Calculated properties

When an O atom (bonded to 3 In; to 4 In without the defect; 3.60 Å from the defect) at an O vacancy (charge 0; the missing O was bonded to 1 In, 1 Ga and 1 Zn; nearest metals In at 1.5 Å, Zn at 1.7 Å, Ga at 2.7 Å, Zn at 2.9 Å and Zn at 3.5 Å) in amorphous InGaZnO4 of low density (4.75 g/cm³) is calculated with DFT-r2SCAN (remark: such values missed their lab check; a learned potential made the glass; includes a lasting rearrangement of the glass), the NQCC C_Q for ¹⁷O is 2.05 MHz and the EFG asymmetry parameter η is 0.57. We ran LAK on r2SCAN geometries on an O atom (bonded to 1 In and 3 Zn; 3.33 Å from the defect) at an O vacancy (charge 0; the missing O was bonded to 3 In and 1 Zn; nearest metals Zn at 1.8 Å, In at 2.0 Å, In at 2.5 Å, In at 2.7 Å and Zn at 2.8 Å) in a-InZnO (In:Zn = 1:1) (remark: such values missed their lab check; a learned potential made the glass; the sign means little, as η is near 1) and found that its NQCC C_Q for ¹⁷O is -1.40 MHz. We ran HSE06 on r2SCAN geometries on an O atom (bonded to 2 In, 1 Ga and 1 Zn; 3.76 Å from the defect) at interstitial H (charge +1; as a hydroxyl; nearest metals In at 2.4 Å, In at 2.6 Å, In at 2.8 Å, In at 2.9 Å and In at 3.4 Å) in amorphous 3:1:2 indium-gallium-zinc oxide (remark: such values missed their lab check; a learned potential made the glass; the sign means little, as η is near 1) and found that its NQCC C_Q for ¹⁷O is 1.27 MHz. When an O atom (bonded to 2 In and 2 Zn; 3.48 Å from the defect) at interstitial H (charge -1; as H on metal; nearest metals Zn at 1.7 Å, In at 1.9 Å, In at 2.6 Å, Zn at 2.7 Å and In at 3.0 Å) in amorphous In-Ga-Zn oxide (In:Ga:Zn = 2:1:1) is calculated with DFT-r2SCAN (remark: such values missed their lab check; a learned potential made the glass; usually not the lowest form at this charge), the NQCC C_Q for ¹⁷O is -2.07 MHz and the EFG asymmetry parameter η is 0.47. When an O atom (bonded to 1 Ga and 3 Zn; 3.24 Å from the defect) at an O vacancy holding one H (charge +1; as H on metal; the missing O was bonded to 2 Ga and 1 Zn; nearest metals Ga at 1.7 Å, Zn at 2.9 Å, Ga at 3.0 Å, Zn at 3.4 Å and Zn at 3.4 Å) in a-GaZnO (Ga:Zn = 1:2) is calculated with DFT-r2SCAN (remark: such values missed their lab check; a learned potential made the glass), the NQCC C_Q for ¹⁷O is 3.21 MHz and the EFG asymmetry parameter η is 0.31. We ran r2SCAN with semicore states on an O atom (bonded to 1 In, 1 Ga and 2 Zn at 1.88 to 2.18 Å) in amorphous 2:2:1 indium-gallium-zinc oxide (defect-free quenched configuration #5) (remark: such values missed their lab check; a learned potential made the glass) and found that its NQCC C_Q for ¹⁷O is 2.57 MHz. When an O atom (bonded to 1 In and 3 Zn; 3.58 Å from the defect) at an O vacancy (charge 0; the missing O was bonded to 1 In and 3 Zn; nearest metals In at 1.3 Å, Zn at 1.7 Å, Zn at 2.4 Å, Zn at 2.6 Å and Zn at 3.5 Å) in amorphous In-Zn oxide (In:Zn = 1:2) is calculated with HSE06 on r2SCAN geometries (remark: such values missed their lab check; a learned potential made the glass), the NQCC C_Q for ¹⁷O is 2.60 MHz. When an O atom (bonded to 1 In and 3 Zn; 2.87 Å from the defect) at an O vacancy (charge +2; the missing O was bonded to 1 In and 3 Zn; nearest metals In at 2.1 Å, Zn at 2.3 Å, Zn at 2.7 Å, Zn at 3.1 Å and Zn at 3.2 Å) in a-InZnO (In:Zn = 1:3) is calculated with LAK on r2SCAN geometries (remark: such values missed their lab check; a learned potential made the glass), the NQCC C_Q for ¹⁷O is 4.17 MHz.